According to PBEsol, monoclinic Na3H3I2ClBr3 (No. 8) has a mean distance from Na to its 4 nearest neighbours of 3.012 Å.